First-principles data

According to r2SCAN+rVV10, Cu5AlO3S (P-1) has a ρ<sub>calc</sub> of 5.92 g cm⁻³, a formation energy with respect to competing phases of 83 meV atom⁻¹ and a cohesive energy E<sub>c</sub> of 4.70 eV/atom.
At the r2SCAN level, Ca3SiO (Pnma) shows a ρ<sub>calc</sub> of 2.63 g cm⁻³, a formation energy with respect to competing phases of -26 meV atom⁻¹ and a cohesive energy E<sub>c</sub> of 4.39 eV/atom.
According to r2SCAN+rVV10, S<sub>4</sub>W (No. 7) has a ρ<sub>calc</sub> of 3.73 g cm⁻³, a formation energy with respect to competing phases of 352 meV atom⁻¹ and a cohesive energy E<sub>c</sub> of 4.34 eV/atom.
At the r2SCAN level, NiSbY (No. 216) shows a ρ<sub>calc</sub> of 7.05 g cm⁻³, a formation energy with respect to competing phases of -57 meV atom⁻¹ and a cohesive energy E<sub>c</sub> of 4.76 eV/atom.
At the r2SCAN level, Cu2RuO3 (P1) shows a ρ<sub>calc</sub> of 6.58 g cm⁻³, a formation energy with respect to competing phases of 68 meV atom⁻¹, a cohesive energy E<sub>c</sub> of 4.55 eV/atom and a N(E<sub>F</sub>) of 0.24 per eV per atom.
According to r2SCAN+rVV10, Cu<sub>5</sub>S<sub>4</sub>Y (No. 2) has a ρ<sub>calc</sub> of 5.29 g cm⁻³, a formation energy with respect to competing phases of 55 meV atom⁻¹ and a cohesive energy E<sub>c</sub> of 4.46 eV/atom.
At the r2SCAN level, ScAg2Sn (Fm-3m) shows a ρ<sub>calc</sub> of 8.11 g cm⁻³, a formation energy with respect to competing phases of 117 meV atom⁻¹, a cohesive energy E<sub>c</sub> of 3.51 eV/atom and a N(E<sub>F</sub>) of 0.33 per eV per atom.
According to r2SCAN+U+rVV10, CoF<sub>6</sub>Sb (No. 2) has a ρ<sub>calc</sub> of 4.46 g cm⁻³ and a formation energy with respect to competing phases of 47 meV atom⁻¹.
According to r2SCAN, CoGe<sub>2</sub>MnNi<sub>2</sub> (No. 164) has a ρ<sub>calc</sub> of 8.55 g cm⁻³, a formation energy with respect to competing phases of 46 meV atom⁻¹, a cohesive energy E<sub>c</sub> of 4.42 eV/atom and a N(E<sub>F</sub>) of 0.33 per eV per atom.
At the r2SCAN+U level, Bi3FeO6 (Cmc21) shows a ρ<sub>calc</sub> of 8.38 g cm⁻³ and a formation energy with respect to competing phases of 70 meV atom⁻¹.
According to r2SCAN, Li2AgF6 (P42/mnm) has a ρ<sub>calc</sub> of 3.89 g cm⁻³, a formation energy with respect to competing phases of -2 meV atom⁻¹ and a cohesive energy E<sub>c</sub> of 3.23 eV/atom.
According to r2SCAN, Rh2Si (Pnma) has a ρ<sub>calc</sub> of 9.86 g cm⁻³, a cohesive energy E<sub>c</sub> of 5.93 eV/atom and a N(E<sub>F</sub>) of 0.749 per eV per atom. In the lab, Rh2Si (Pnma) shows a density of 9.9 g/cm³ (α-Co2Si type).
According to r2SCAN, CoIrTi<sub>4</sub> (No. 31) has a ρ<sub>calc</sub> of 7.83 g cm⁻³, a formation energy with respect to competing phases of 86 meV atom⁻¹, a cohesive energy E<sub>c</sub> of 5.56 eV/atom and a N(E<sub>F</sub>) of 0.72 per eV per atom.
At the r2SCAN+U level, O<sub>5</sub>SrV<sub>2</sub> (No. 15) shows a ρ<sub>calc</sub> of 4.29 g cm⁻³ and a formation energy with respect to competing phases of 12 meV atom⁻¹.
At the r2SCAN+rVV10 level, BiO<sub>6</sub>PtTi (No. 18) shows a ρ<sub>calc</sub> of 8.72 g cm⁻³, a formation energy with respect to competing phases of 88 meV atom⁻¹ and a cohesive energy E<sub>c</sub> of 5.12 eV/atom.
According to r2SCAN+U, AuCrF3 (P1) has a ρ<sub>calc</sub> of 7.71 g cm⁻³, a formation energy with respect to competing phases of 67 meV atom⁻¹ and a N(E<sub>F</sub>) of 0.07 per eV per atom.